| formula | case | method | remark | log₁₀ of the uptake selectivity ratio, oxidized W over SiO₂, at 250 °C | log₁₀ of the uptake selectivity ratio, oxidized W over SiO₂, at 350 °C |
|---|---|---|---|---|---|
| amorphous WO₃ (a proxy for native W oxide) versus amorphous SiO₂ at OH surface densities of 4.1 and 4.1 nm⁻² respectively | initial uptake of bis(acetylacetonato)dicarbonylruthenium with no inhibitor, 10 Pa precursor partial pressure | transition-state theory on rev-vdW-DF2//r2SCAN+rVV10 (no better than guessing on published processes) | this method missed its lab check on sticking probabilities; first steps on ideal surfaces, not a film's selectivity; one patch of a glass that a learned potential made; the slab has a lower form; this approach missed its lab check on selectivity; uptake on SiO2 is rough; uptake on oxidised W may be too high | 4.6 | 3.1 |